| Formula | System | Functional | Remark | Surface reaction energy ΔE, each adsorbate in its own cell [eV] |
|---|---|---|---|---|
| reaction Ir(Me-amd)* + O* → Ir* + CH3NC(CH3)(O)NCH3* on Ir(111) | Me-amd: N,N'-dimethylacetamidinate | r2SCAN+rVV10//rev-vdW-DF2 | this method puts whole depositions too far uphill | 1.21 |